Formula & Symmetry & Theory & Result \\
\hline
monoclinic FeLa$_2$O$_5$ & P2$_1$/m & r2SCAN+U & formation enthalpy -2.87 eV/atom \\
orthorhombic CoCsO$_2$ & P2$_1$2$_1$2$_1$ & PBE+U & crystallographic density D$_x$ 4.94 g/cm³ \\